Simulation summary

Crystal & Symmetry & Case & Method & Remark & Result & expt. \\
\hline
Au3 P1 Y1 & #107 & - & PET-OMAD-S (machine-learned potential) & - & volume 19 Å³/atom & - \\
Hf1 Se1 & #216 & - & LDA & - & density of states within about 0.2 eV of the Fermi energy 1.341 states/eV per atom; avg. Fermi velocity vF 2.865 10⁵ m/s; relative total energy (P-6m2 phase taken as zero) 959.0 meV per atom & - \\
Sc2SiTe & R-3m & - & HSE & - & density of states within about 0.4 eV of the Fermi energy 0.126 states/eV per atom & - \\
Rh1 Ru1 Zr2 & #225 & - & GGA-PBEsol & - & density of states within about 0.2 eV of the Fermi energy 0.762 states/eV per atom; avg. Fermi velocity vF 4.144 10⁵ m/s; Hill-averaged shear modulus GH 43.41 GPa; Young's modulus E in the Hill approximation 121.0 GPa; elastic constant C11 226.9 GPa; elastic constant C12 170.3 GPa & - \\
Cs1 F6 Ge1 Li1 & #149 & - & GGA-PBEsol & - & elastic constant C33 49.47 GPa; elastic constant C44 12.28 GPa; ν (Hill average) 0.302; aggregate compressional wave velocity VP 3.439 km/s; isotropic aggregate VS 1.830 km/s; Debye temperature from elastic constants 237.7 K & - \\
CaO2 & C2/c & - & HSE06+BSE & - & Eb (lowest direct exciton) 2.390 eV; excitation energy of the lowest-lying bright excitonic state 4.600 eV; n(589 nm) with excitonic effects 1.817 & CaO2 (tetragonal, I4/mmm): refractive index = 1.895 (at 589 nm) \\
NaGeCl3 & R3c & - & HSE & - & calculated E_gap 4.8 eV & - \\
Au1 Mg1 Pt1 Sc1 & #216 & on the lattice of MgScPtCu & rSCAN & - & density of states within about 0.2 eV of the Fermi energy 0.425 states/eV per atom; avg. Fermi velocity vF 8.827 10⁵ m/s & - \\
C2 Ge1 Si8 Sn1 & #8 & - & HSE & - & density of states within about 0.4 eV of the Fermi energy 0.111 states/eV per atom; mixing energy relative to GeSi4C and SnSi4C in the P3m1 structure 8.787 meV per atom & - \\
H8 Mg2 Pd1 Pt1 & #12 & - & HSE & - & density of states within about 0.4 eV of the Fermi energy 0.029 states/eV per atom & - \\
dimanganese nitride & #194 & +2.4% biaxial strain in the (0001) plane & r²SCAN & without LO-TO splitting & highest-frequency Γ mode without LO–TO splitting 553 1/cm & - \\
Hf1 O6 Ti1 W1 & #149 & - & GGA-PBEsol & - & magnetization M 0.2 μB per atom & - \\
Ga1 O8 Sb1 Ta2 & #3 & - & HSE & - & highest Gamma-point phonon wavenumber of the calculated cell 862.4 1/cm & - \\
Al2 In3 P5 & #160 & - & PET-OMat-S (machine-learned potential) & without LO-TO splitting & highest-frequency Γ mode without LO–TO splitting 433 1/cm & - \\
Al2 Ga2 N5 Sc1 & #160 & - & HSE & - & calculated min. direct gap 3.776 eV & - \\
Na2Cu2HfTe4 & C2/m & - & HSE & - & volume 26 Å³/atom & - \\